Relaxed structures from a DFT study of In on Ir's site at the 1/2⟨110⟩ edge dislocation in Ir (Fm-3m)

They can include metastable forms and reference structures, such as a clean host or a free molecule. Learned potentials proposed many of the starting structures, and made any amorphous part.

The defect in the dipole's cell (InIr743), relaxed in PBEsol with the first 502 atoms held:
744
Lattice="42.242 0 0 0.0701 26.5451 2.3458 0 0 9.383" pbc="T T T"
Ir 2.668 1.22 0.73
Ir 16.853 1.278 0.72
Ir 5.489 1.352 0.706
Ir 8.315 1.439 0.677
Ir 11.181 1.449 0.669
Ir 14.026 1.4 0.69
Ir 28.224 7.383 0.734
Ir 30.926 7.353 0.733
Ir 33.63 7.372 0.733
Ir 36.332 7.435 0.734
Ir 25.526 7.457 0.736
Ir 39.026 7.532 0.736
Ir 22.84 7.565 0.741
Ir 41.702 7.654 0.747
Ir 36.507 0.834 0.788
Ir 39.303 0.955 0.769
Ir 42.103 1.085 0.75
Ir 20.177 7.7 0.76
Ir 2.107 7.796 0.775
Ir 17.555 7.863 0.803
Ir 4.707 7.96 0.83
Ir 7.276 8.044 0.896
Ir 9.841 8.022 0.949
Ir 12.414 8.031 0.931
Ir 14.977 8.009 0.867
Ir 6.8 3.602 1.431
Ir 9.733 3.622 1.377
Ir 12.665 3.618 1.392
Ir 37.836 3.08 1.538
Ir 40.616 3.198 1.523
Ir 1.162 3.329 1.503
Ir 18.383 3.382 1.49
Ir 3.962 3.468 1.474
Ir 15.565 3.534 1.456
Ir 26.924 9.634 1.507
Ir 29.598 9.582 1.502
Ir 32.273 9.576 1.502
Ir 34.949 9.616 1.505
Ir 24.257 9.728 1.515
Ir 37.622 9.698 1.511
Ir 40.283 9.813 1.522
Ir 0.686 9.95 1.541
Ir 21.604 9.854 1.529
Ir 37.472 16.372 1.509
Ir 40.096 16.521 1.542
Ir 35.063 2.984 1.55
Ir 18.97 10.005 1.554
Ir 3.313 10.1 1.57
Ir 5.931 10.223 1.606
Ir 13.737 10.248 1.623
Ir 16.351 10.158 1.589
Ir 8.541 10.271 1.633
Ir 11.137 10.272 1.638
Ir 0.492 16.664 1.564
Ir 3.149 16.787 1.577
Ir 5.818 16.881 1.584
Ir 8.494 16.936 1.588
Ir 11.169 16.945 1.59
Ir 13.844 16.908 1.586
Ir 8.284 5.759 2.011
Ir 11.192 5.761 1.983
Ir 14.15 5.728 2.069
Ir 17.116 5.632 2.23
Ir 5.264 5.703 2.182
Ir 30.916 5.138 2.314
Ir 25.435 5.249 2.306
Ir 28.178 5.171 2.312
Ir 33.652 5.159 2.313
Ir 36.393 5.227 2.308
Ir 39.138 5.327 2.3
Ir 22.684 5.359 2.296
Ir 41.892 5.447 2.288
Ir 19.923 5.49 2.277
Ir 2.424 5.579 2.26
Ir 33.597 11.81 2.27
Ir 36.253 11.873 2.282
Ir 38.904 11.98 2.296
Ir 41.544 12.115 2.315
Ir 1.937 12.261 2.339
Ir 38.68 18.671 2.3
Ir 41.312 18.822 2.337
Ir 40.864 25.39 2.347
Ir 1.424 25.523 2.329
Ir 4.221 25.648 2.309
Ir 7.017 25.749 2.291
Ir 15.44 25.696 2.301
Ir 9.823 25.798 2.282
Ir 12.638 25.779 2.285
Ir 17.726 12.317 2.352
Ir 4.569 12.395 2.368
Ir 15.094 12.433 2.383
Ir 7.204 12.476 2.398
Ir 9.835 12.503 2.415
Ir 12.462 12.49 2.409
Ir 1.739 18.95 2.353
Ir 4.428 19.056 2.357
Ir 7.128 19.131 2.358
Ir 15.235 19.091 2.356
Ir 9.832 19.166 2.358
Ir 12.534 19.152 2.358
Ir 38.052 25.254 2.368
Ir 6.901 1.404 3.036
Ir 12.611 1.437 3.022
Ir 9.741 1.451 3.015
Ir 37.904 0.892 3.124
Ir 40.702 1.019 3.105
Ir 1.263 1.153 3.086
Ir 4.078 1.289 3.065
Ir 15.44 1.345 3.052
Ir 26.874 7.415 3.08
Ir 29.575 7.362 3.079
Ir 32.278 7.357 3.079
Ir 34.981 7.399 3.079
Ir 24.181 7.507 3.083
Ir 37.68 7.48 3.08
Ir 21.505 7.63 3.094
Ir 40.367 7.59 3.086
Ir 0.788 7.722 3.104
Ir 18.86 7.777 3.123
Ir 3.413 7.877 3.145
Ir 37.529 14.145 3.074
Ir 40.161 14.284 3.102
Ir 0.554 14.429 3.126
Ir 3.196 14.561 3.144
Ir 16.465 14.604 3.149
Ir 0.226 21.094 3.146
Ir 2.979 21.211 3.135
Ir 5.723 21.307 3.128
Ir 13.938 21.339 3.125
Ir 8.463 21.368 3.123
Ir 11.2 21.38 3.123
Ir 16.264 7.949 3.179
Ir 5.994 8.019 3.209
Ir 13.695 8.034 3.247
Ir 5.849 14.661 3.157
Ir 8.505 14.715 3.168
Ir 11.159 14.723 3.171
Ir 13.813 14.687 3.163
Ir 39.701 20.963 3.17
Ir 8.557 8.041 3.273
Ir 11.129 8.018 3.297
Ir 8.262 3.624 3.741
Ir 11.193 3.619 3.722
Ir 19.783 3.308 3.849
Ir 2.56 3.398 3.836
Ir 5.374 3.54 3.803
Ir 16.979 3.456 3.82
Ir 14.134 3.597 3.773
Ir 28.261 9.602 3.85
Ir 30.936 9.573 3.847
Ir 33.611 9.59 3.849
Ir 33.677 2.951 3.899
Ir 36.449 3.028 3.89
Ir 39.225 3.137 3.877
Ir 42.009 3.262 3.859
Ir 25.59 9.676 3.856
Ir 36.286 9.652 3.853
Ir 22.928 9.787 3.867
Ir 38.954 9.752 3.861
Ir 20.285 9.927 3.886
Ir 41.608 9.879 3.876
Ir 2.001 10.024 3.9
Ir 17.659 10.085 3.916
Ir 4.623 10.17 3.934
Ir 38.783 16.446 3.872
Ir 41.413 16.594 3.9
Ir 1.818 16.728 3.917
Ir 4.482 16.838 3.927
Ir 7.156 16.914 3.933
Ir 9.832 16.946 3.935
Ir 12.507 16.933 3.934
Ir 15.18 16.873 3.929
Ir 40.962 23.214 3.93
Ir 1.507 23.342 3.911
Ir 4.286 23.459 3.897
Ir 7.058 23.548 3.886
Ir 15.374 23.501 3.892
Ir 9.83 23.593 3.882
Ir 12.601 23.575 3.884
Ir 15.043 10.213 3.953
Ir 7.238 10.257 3.968
Ir 9.84 10.274 3.984
Ir 12.435 10.265 3.979
Ir 38.165 23.075 3.957
Ir 9.744 5.763 4.33
Ir 6.777 5.737 4.43
Ir 12.648 5.752 4.35
Ir 15.676 5.691 4.517
Ir 24.061 5.301 4.647
Ir 37.765 5.274 4.65
Ir 21.305 5.423 4.634
Ir 40.514 5.385 4.641
Ir 1.031 5.513 4.623
Ir 3.833 5.646 4.58
Ir 18.526 5.561 4.604
Ir 34.925 11.836 4.621
Ir 37.58 11.921 4.634
Ir 37.382 18.587 4.618
Ir 5.619 25.703 4.646
Ir 14.04 25.745 4.637
Ir 8.418 25.781 4.63
Ir 11.232 25.798 4.628
Ir 29.547 5.148 4.66
Ir 32.284 5.142 4.66
Ir 26.807 5.205 4.655
Ir 35.022 5.188 4.657
Ir 40.225 12.045 4.651
Ir 0.62 12.187 4.672
Ir 19.04 12.241 4.683
Ir 3.253 12.332 4.699
Ir 5.886 12.443 4.729
Ir 16.41 12.382 4.713
Ir 13.778 12.468 4.744
Ir 39.99 18.75 4.668
Ir 0.401 18.888 4.692
Ir 3.081 19.006 4.701
Ir 5.777 19.098 4.703
Ir 13.885 19.127 4.703
Ir 8.48 19.154 4.704
Ir 11.183 19.165 4.704
Ir 36.641 25.188 4.726
Ir 39.46 25.323 4.703
Ir 42.266 25.457 4.684
Ir 2.823 25.587 4.665
Ir 16.84 25.638 4.656
Ir 8.52 12.495 4.755
Ir 11.148 12.501 4.761
Ir 42.103 1.085 5.442
Ir 2.668 1.22 5.422
Ir 16.853 1.279 5.411
Ir 5.489 1.353 5.398
Ir 8.315 1.439 5.369
Ir 11.181 1.449 5.36
Ir 14.027 1.4 5.381
Ir 28.224 7.383 5.425
Ir 30.926 7.353 5.424
Ir 33.63 7.372 5.425
Ir 36.332 7.435 5.425
Ir 25.526 7.457 5.427
Ir 39.026 7.532 5.428
Ir 22.84 7.565 5.433
Ir 41.702 7.653 5.439
Ir 36.212 14.091 5.404
Ir 38.845 14.211 5.434
Ir 36.507 0.834 5.479
Ir 39.303 0.955 5.46
Ir 20.177 7.7 5.451
Ir 2.107 7.796 5.467
Ir 17.555 7.863 5.494
Ir 4.706 7.96 5.521
Ir 41.478 14.357 5.46
Ir 1.874 14.498 5.481
Ir 4.521 14.617 5.497
Ir 7.177 14.694 5.509
Ir 9.832 14.725 5.517
Ir 12.485 14.711 5.514
Ir 15.139 14.652 5.502
Ir 38.296 20.897 5.538
Ir 41.089 21.03 5.501
Ir 1.604 21.155 5.486
Ir 4.352 21.263 5.477
Ir 7.094 21.343 5.471
Ir 15.309 21.3 5.474
Ir 9.832 21.38 5.468
Ir 12.568 21.366 5.469
Ir 7.276 8.044 5.588
Ir 9.841 8.022 5.641
Ir 12.414 8.031 5.622
Ir 14.977 8.009 5.559
Ir 15.564 3.534 6.148
Ir 6.8 3.602 6.122
Ir 9.733 3.622 6.068
Ir 12.665 3.618 6.084
Ir 35.063 2.984 6.241
Ir 37.836 3.08 6.229
Ir 40.616 3.198 6.214
Ir 1.162 3.329 6.194
Ir 18.384 3.381 6.181
Ir 3.962 3.468 6.166
Ir 26.924 9.634 6.198
Ir 29.598 9.582 6.194
Ir 32.273 9.576 6.193
Ir 34.949 9.616 6.197
Ir 24.257 9.728 6.206
Ir 37.622 9.698 6.203
Ir 40.283 9.813 6.213
Ir 0.686 9.95 6.232
Ir 21.604 9.854 6.221
Ir 18.97 10.005 6.245
Ir 37.472 16.372 6.201
Ir 40.096 16.521 6.234
Ir 2.897 23.403 6.249
Ir 5.673 23.508 6.236
Ir 13.988 23.544 6.232
Ir 8.444 23.577 6.229
Ir 11.215 23.592 6.228
Ir 3.313 10.1 6.262
Ir 5.931 10.223 6.298
Ir 13.737 10.248 6.314
Ir 16.351 10.158 6.28
Ir 8.541 10.271 6.324
Ir 11.137 10.272 6.33
Ir 0.492 16.664 6.256
Ir 3.149 16.787 6.269
Ir 5.818 16.881 6.276
Ir 8.494 16.936 6.28
Ir 11.169 16.945 6.281
Ir 13.844 16.908 6.277
Ir 39.565 23.145 6.288
Ir 0.115 23.28 6.266
Ir 8.284 5.759 6.702
Ir 11.192 5.761 6.675
Ir 14.15 5.728 6.76
Ir 17.116 5.632 6.922
Ir 5.264 5.703 6.873
Ir 30.916 5.138 7.006
Ir 25.435 5.249 6.998
Ir 28.178 5.17 7.004
Ir 33.652 5.159 7.005
Ir 36.393 5.227 7
Ir 39.138 5.327 6.992
Ir 22.684 5.359 6.987
Ir 41.892 5.447 6.98
Ir 19.923 5.49 6.968
Ir 2.424 5.579 6.952
Ir 33.597 11.81 6.962
Ir 36.253 11.873 6.973
Ir 38.904 11.98 6.988
Ir 41.544 12.115 7.006
Ir 1.936 12.261 7.031
Ir 17.726 12.317 7.043
Ir 38.68 18.671 6.992
Ir 41.312 18.822 7.029
Ir 1.739 18.95 7.044
Ir 4.428 19.056 7.048
Ir 7.128 19.131 7.049
Ir 15.235 19.091 7.048
Ir 9.832 19.166 7.05
Ir 12.534 19.152 7.049
Ir 40.864 25.39 7.039
Ir 1.424 25.523 7.02
Ir 4.221 25.648 7.001
Ir 7.017 25.749 6.983
Ir 15.441 25.696 6.992
Ir 9.823 25.798 6.973
Ir 12.638 25.779 6.977
Ir 4.569 12.395 7.059
Ir 15.094 12.433 7.075
Ir 7.204 12.476 7.089
Ir 9.835 12.503 7.106
Ir 12.462 12.49 7.101
Ir 38.052 25.254 7.06
Ir 15.44 1.345 7.743
Ir 6.901 1.405 7.728
Ir 12.611 1.437 7.714
Ir 9.741 1.451 7.706
Ir 37.904 0.892 7.816
Ir 40.702 1.019 7.797
Ir 1.264 1.153 7.778
Ir 4.078 1.289 7.756
Ir 26.874 7.415 7.772
Ir 29.575 7.362 7.77
Ir 32.278 7.357 7.77
Ir 34.981 7.399 7.771
Ir 24.181 7.507 7.775
Ir 37.68 7.48 7.772
Ir 21.505 7.63 7.786
Ir 40.367 7.59 7.777
Ir 0.788 7.722 7.796
Ir 18.86 7.777 7.815
Ir 3.413 7.877 7.837
Ir 37.529 14.145 7.766
Ir 40.161 14.284 7.794
Ir 0.554 14.429 7.817
Ir 3.196 14.561 7.835
Ir 16.465 14.604 7.841
Ir 5.849 14.661 7.849
Ir 0.226 21.094 7.838
Ir 2.979 21.211 7.827
Ir 5.723 21.307 7.819
Ir 13.938 21.339 7.817
Ir 8.463 21.368 7.815
Ir 11.2 21.38 7.814
Ir 16.264 7.949 7.87
Ir 5.994 8.019 7.9
Ir 13.695 8.034 7.938
Ir 8.505 14.715 7.86
Ir 11.159 14.723 7.863
Ir 13.813 14.687 7.855
Ir 39.701 20.963 7.862
Ir 8.558 8.041 7.964
Ir 11.129 8.018 7.988
Ir 8.262 3.625 8.433
Ir 11.194 3.619 8.413
Ir 19.783 3.308 8.541
Ir 2.56 3.398 8.527
Ir 5.374 3.54 8.494
Ir 16.979 3.456 8.511
Ir 14.134 3.597 8.465
Ir 28.261 9.602 8.542
Ir 30.935 9.573 8.539
Ir 33.611 9.59 8.54
Ir 25.59 9.676 8.547
Ir 36.286 9.652 8.545
Ir 33.677 2.951 8.591
Ir 36.449 3.028 8.582
Ir 39.225 3.137 8.568
Ir 42.009 3.262 8.551
Ir 22.928 9.787 8.558
Ir 38.954 9.752 8.553
Ir 20.285 9.927 8.577
Ir 41.608 9.879 8.567
Ir 2.001 10.024 8.591
Ir 17.659 10.085 8.608
Ir 4.623 10.17 8.625
Ir 15.043 10.213 8.644
Ir 38.783 16.446 8.564
Ir 41.413 16.594 8.592
Ir 1.818 16.728 8.609
Ir 4.482 16.838 8.619
Ir 7.156 16.914 8.624
Ir 9.832 16.946 8.627
Ir 12.507 16.933 8.625
Ir 15.18 16.873 8.62
Ir 38.165 23.075 8.649
Ir 40.962 23.214 8.622
Ir 1.507 23.342 8.603
Ir 4.286 23.459 8.588
Ir 7.058 23.548 8.577
Ir 15.374 23.501 8.583
Ir 9.83 23.593 8.574
Ir 12.601 23.575 8.575
Ir 7.238 10.257 8.659
Ir 9.84 10.274 8.675
Ir 12.435 10.265 8.671
Ir 9.744 5.764 9.022
Ir 12.648 5.752 9.041
Ir 6.776 5.737 9.122
Ir 15.676 5.691 9.209
Ir 26.807 5.205 9.347
Ir 35.022 5.188 9.348
Ir 24.061 5.301 9.339
Ir 37.765 5.274 9.342
Ir 21.305 5.423 9.326
Ir 40.515 5.385 9.332
Ir 1.031 5.513 9.315
Ir 3.833 5.646 9.271
Ir 18.526 5.561 9.295
Ir 34.925 11.836 9.313
Ir 37.58 11.921 9.326
Ir 40.225 12.045 9.342
Ir 37.382 18.586 9.31
Ir 16.84 25.638 9.348
Ir 5.619 25.703 9.337
Ir 14.04 25.745 9.329
Ir 8.418 25.781 9.322
Ir 11.232 25.798 9.319
Ir 29.547 5.148 9.351
Ir 32.284 5.142 9.352
Ir 0.62 12.187 9.363
Ir 19.04 12.241 9.374
Ir 3.253 12.332 9.39
Ir 5.886 12.443 9.421
Ir 16.41 12.382 9.404
Ir 8.52 12.495 9.446
Ir 13.777 12.468 9.436
Ir 39.99 18.75 9.36
Ir 0.401 18.888 9.384
Ir 3.081 19.006 9.393
Ir 5.777 19.098 9.395
Ir 13.885 19.127 9.395
Ir 8.48 19.154 9.395
Ir 11.183 19.165 9.395
Ir 36.641 25.188 9.417
Ir 39.46 25.323 9.395
Ir 42.266 25.457 9.375
Ir 2.823 25.587 9.356
Ir 11.148 12.501 9.452
Ir 36.212 14.091 10.096
Ir 38.845 14.211 10.126
Ir 41.478 14.357 10.152
Ir 1.874 14.498 10.172
Ir 4.521 14.617 10.188
Ir 7.177 14.694 10.201
Ir 9.832 14.725 10.209
Ir 12.485 14.711 10.206
Ir 15.139 14.652 10.194
Ir 38.296 20.897 10.23
Ir 41.089 21.03 10.192
Ir 1.604 21.155 10.178
Ir 4.352 21.263 10.168
Ir 7.094 21.343 10.162
Ir 15.309 21.3 10.166
Ir 9.832 21.38 10.16
Ir 12.568 21.366 10.161
Ir 2.897 23.403 10.941
Ir 5.673 23.508 10.928
Ir 13.988 23.544 10.924
Ir 8.444 23.577 10.92
Ir 11.215 23.592 10.92
Ir 39.565 23.145 10.979
Ir 0.115 23.28 10.957
Ir 19.674 1.135 0.742
Ir 30.905 0.728 0.813
Ir 28.088 0.752 0.799
Ir 33.719 0.76 0.807
Ir 25.295 0.85 0.78
Ir 22.492 0.985 0.758
Ir 26.749 2.996 1.547
Ir 23.972 3.104 1.532
Ir 21.184 3.236 1.514
Ir 32.246 16.245 1.453
Ir 27.045 16.302 1.473
Ir 29.647 16.257 1.452
Ir 34.855 16.271 1.474
Ir 24.424 16.391 1.51
Ir 21.805 16.564 1.545
Ir 29.52 2.937 1.554
Ir 32.294 2.936 1.556
Ir 19.168 16.708 1.566
Ir 16.511 16.826 1.579
Ir 30.956 18.496 2.135
Ir 28.38 18.521 2.169
Ir 33.526 18.468 2.178
Ir 36.092 18.518 2.241
Ir 28.288 11.822 2.271
Ir 30.942 11.794 2.265
Ir 25.635 11.896 2.284
Ir 22.988 12.014 2.3
Ir 20.354 12.162 2.323
Ir 25.795 18.499 2.276
Ir 23.229 18.722 2.303
Ir 20.587 18.864 2.339
Ir 21.042 25.438 2.339
Ir 18.24 25.575 2.32
Ir 17.919 18.991 2.352
Ir 26.702 25.123 2.382
Ir 29.588 25.104 2.439
Ir 32.422 25.093 2.425
Ir 35.243 25.141 2.399
Ir 23.857 25.29 2.362
Ir 29.633 14.025 3.024
Ir 32.26 14.019 3.024
Ir 27.002 14.071 3.045
Ir 34.893 14.052 3.044
Ir 26.692 0.786 3.141
Ir 35.116 0.792 3.144
Ir 23.893 0.915 3.115
Ir 21.081 1.062 3.097
Ir 18.265 1.206 3.077
Ir 24.367 14.171 3.078
Ir 21.738 14.328 3.107
Ir 19.106 14.476 3.13
Ir 19.417 21.14 3.139
Ir 16.675 21.255 3.131
Ir 29.492 0.729 3.154
Ir 32.318 0.74 3.16
Ir 24.902 20.831 3.218
Ir 36.88 20.834 3.234
Ir 22.164 21.006 3.157
Ir 33.908 20.769 3.397
Ir 28.198 20.767 3.521
Ir 31.01 20.753 3.463
Ir 30.946 16.246 3.797
Ir 33.549 16.25 3.807
Ir 25.737 16.323 3.846
Ir 28.349 16.268 3.806
Ir 36.163 16.313 3.836
Ir 30.904 2.927 3.9
Ir 25.363 3.046 3.884
Ir 28.133 2.961 3.897
Ir 22.58 3.168 3.869
Ir 23.118 16.483 3.877
Ir 20.489 16.637 3.903
Ir 17.842 16.771 3.919
Ir 23.738 23.11 3.946
Ir 20.936 23.261 3.92
Ir 18.149 23.392 3.904
Ir 26.575 22.903 3.965
Ir 35.35 22.944 3.997
Ir 29.596 22.927 4.075
Ir 32.452 22.911 4.053
Ir 29.664 18.51 4.491
Ir 32.243 18.48 4.496
Ir 29.615 11.803 4.612
Ir 32.269 11.796 4.612
Ir 24.31 11.95 4.638
Ir 26.961 11.853 4.623
Ir 27.099 18.501 4.554
Ir 34.808 18.479 4.554
Ir 24.527 18.619 4.624
Ir 21.67 12.085 4.656
Ir 21.91 18.79 4.673
Ir 19.256 18.931 4.692
Ir 16.578 19.046 4.7
Ir 28.114 25.081 4.744
Ir 25.29 25.196 4.708
Ir 22.448 25.364 4.698
Ir 19.641 25.507 4.675
Ir 31.003 25.093 4.787
Ir 33.834 25.105 4.759
Ir 19.675 1.134 5.433
Ir 28.318 14.042 5.377
Ir 30.946 14.015 5.367
Ir 33.576 14.028 5.378
Ir 25.683 14.118 5.405
Ir 23.052 14.249 5.439
Ir 30.903 0.725 5.503
Ir 28.092 0.753 5.493
Ir 33.719 0.76 5.5
Ir 25.291 0.851 5.471
Ir 22.489 0.988 5.451
Ir 20.422 14.402 5.465
Ir 17.786 14.545 5.486
Ir 23.527 20.927 5.504
Ir 20.785 21.074 5.489
Ir 18.05 21.201 5.48
Ir 26.514 20.802 5.675
Ir 35.392 20.798 5.662
Ir 29.642 20.768 5.817
Ir 32.458 20.753 5.79
Ir 29.652 16.25 6.144
Ir 32.248 16.243 6.143
Ir 29.518 2.936 6.245
Ir 32.292 2.935 6.246
Ir 26.749 2.997 6.238
Ir 23.974 3.105 6.223
Ir 21.184 3.237 6.205
Ir 27.047 16.286 6.17
Ir 34.855 16.27 6.166
Ir 24.428 16.401 6.207
Ir 21.805 16.562 6.236
Ir 16.76 23.45 6.243
Ir 19.168 16.709 6.258
Ir 16.511 16.826 6.27
Ir 25.144 23.012 6.297
Ir 36.763 23.005 6.32
Ir 22.331 23.192 6.281
Ir 19.541 23.329 6.258
Ir 28.055 22.879 6.372
Ir 31.039 22.925 6.42
Ir 33.902 22.916 6.376
Ir 30.957 18.494 6.83
Ir 25.812 18.538 6.935
Ir 28.382 18.486 6.863
Ir 33.527 18.465 6.87
Ir 36.093 18.518 6.932
Ir 28.288 11.822 6.962
Ir 30.942 11.795 6.957
Ir 25.634 11.895 6.975
Ir 22.987 12.014 6.991
Ir 20.354 12.162 7.014
Ir 23.227 18.715 7.001
Ir 20.589 18.864 7.031
Ir 17.92 18.992 7.043
Ir 23.87 25.28 7.048
Ir 21.045 25.436 7.03
Ir 18.24 25.575 7.011
Ir 26.706 25.136 7.068
Ir 29.542 25.072 7.109
Ir 32.425 25.094 7.121
Ir 35.24 25.14 7.089
Ir 29.632 14.029 7.718
Ir 32.26 14.018 7.716
Ir 26.999 14.067 7.736
Ir 34.893 14.053 7.736
Ir 29.494 0.732 7.844
Ir 32.315 0.737 7.847
Ir 26.691 0.79 7.827
Ir 35.117 0.793 7.836
Ir 23.891 0.919 7.805
Ir 21.082 1.062 7.787
Ir 18.265 1.206 7.768
Ir 24.366 14.169 7.77
Ir 21.738 14.329 7.799
Ir 19.105 14.476 7.822
Ir 24.897 20.831 7.844
Ir 22.168 21.006 7.841
Ir 19.417 21.139 7.826
Ir 16.674 21.254 7.822
Ir 36.876 20.835 7.927
Ir 28.16 20.773 8.09
Ir 31.021 20.76 8.15
Ir 33.911 20.769 8.082
Ir 28.353 16.246 8.498
Ir 30.95 16.248 8.489
Ir 33.55 16.25 8.499
Ir 25.732 16.328 8.53
Ir 36.163 16.312 8.528
Ir 30.907 2.929 8.592
Ir 25.363 3.045 8.577
Ir 28.134 2.959 8.589
Ir 22.579 3.17 8.561
Ir 23.115 16.479 8.566
Ir 20.488 16.638 8.594
Ir 17.841 16.771 8.611
Ir 26.577 22.949 8.643
Ir 23.754 23.104 8.642
Ir 20.933 23.259 8.612
Ir 18.149 23.392 8.595
Ir 35.346 22.946 8.688
Ir 29.55 22.909 8.754
Ir 32.465 22.911 8.756
Ir 27.104 18.469 9.219
Ir 29.662 18.51 9.178
Ir 32.244 18.481 9.189
Ir 34.809 18.478 9.246
Ir 29.616 11.803 9.303
Ir 32.269 11.797 9.304
Ir 26.961 11.853 9.315
Ir 24.31 11.951 9.329
Ir 21.669 12.084 9.347
Ir 24.527 18.62 9.316
Ir 21.912 18.794 9.365
Ir 19.256 18.93 9.383
Ir 16.578 19.046 9.392
Ir 28.12 25.085 9.447
Ir 25.29 25.198 9.404
Ir 22.452 25.36 9.384
Ir 19.642 25.507 9.366
Ir 30.988 25.085 9.461
Ir 33.836 25.107 9.453
Ir 28.318 14.039 10.072
Ir 30.946 14.019 10.06
Ir 33.576 14.028 10.07
Ir 25.684 14.118 10.1
Ir 23.051 14.244 10.13
Ir 20.422 14.403 10.157
Ir 17.786 14.545 10.178
Ir 23.506 20.918 10.189
Ir 20.769 21.073 10.181
Ir 18.05 21.201 10.172
In 26.587 20.819 10.405
Ir 35.388 20.799 10.355
Ir 29.641 20.762 10.492
Ir 32.478 20.76 10.478
Ir 19.541 23.331 10.95
Ir 16.76 23.45 10.935
Ir 25.11 23.045 11.004
Ir 36.763 23.006 11.011
Ir 22.33 23.186 10.966
Ir 28.175 22.949 11.112
Ir 31.017 22.919 11.096
Ir 33.91 22.922 11.073
